Computed values

Within r2SCAN on r2SCAN+rVV10 geometries, a surface O atom (bonded to Hf, and to W of the adsorbate; 0.1 Å above the adsorbate-free surface's top heavy atom) beside reacted WCl6 (split into Cl5W (on Hf and O) and Cl (on Hf)) on amorphous HfO₂ surface with OH at an areal density of 6.7 nm⁻² (θ = 0.84 nm⁻²) (remark: one small patch, and a learned potential made the glass; other products may be lower) is found to have a ground-state q_Bader(O) of -0.93 e.
Within HSE06 on r2SCAN geometries, an O atom (neighbours Ga at 1.84 Å (which has 3 O), Ga at 1.86 Å (4 O), Zn at 2.02 Å (4 O); 2.68 Å from the defect) at an O vacancy holding one H (charge 0; as H on metal; the missing O was bonded to 2 Ga and 2 Zn; nearest metals Ga at 1.8 Å, Zn at 1.8 Å, Zn at 2.5 Å, Ga at 2.6 Å and Zn at 3.3 Å) in non-crystalline In–Ga–Zn oxide with [In]:[Ga]:[Zn] = 1:1:4 (remark: not checked against measurements; a learned potential made the glass; it may ionize in a larger cell; this form is never the stable one in HSE06) is found to have a Fermi contact coupling A_iso of ¹⁷O of -55.3 MHz, a ¹⁷O hyperfine tensor eigenvalue closest to zero of -42.2 MHz, a principal value of A(¹⁷O) with the second-largest magnitude of -42.7 MHz and a largest-magnitude ¹⁷O A-tensor principal component of -80.8 MHz.
Within HSE06 on r2SCAN geometries, a Ga atom (bonded to 4 O; 2.79 Å from the defect) at interstitial H (charge +1; as a hydroxyl; nearest metals Ga at 2.5 Å, Ga at 2.5 Å, Ga at 2.8 Å, Ga at 2.9 Å and Ga at 3.2 Å) in amorphous form of Ga₂O₃ (remark: such values missed their lab check; a learned potential made the glass; includes a lasting rearrangement of the glass) is found to have a C_Q (e²qQ/h) of ⁷¹Ga of -22.0 MHz.
A metal with a share of the trapped electrons at interstitial H (charge -1; with two electrons trapped on metals) in a-InZnO (In:Zn = 2:1) was studied in HSE06 ΔSCF on r2SCAN geometries (remark: not checked against measurements; a learned potential made the glass; most sites may ionize in a larger cell; some sites aren't minima in HSE06; most sites include a lasting rearrangement of the glass; most sites are probably less stable than at charge +1), where its In 3d XPS BE shift variability between sites where the probed atom is In (1 SD, n = 49) equals 0.33 eV.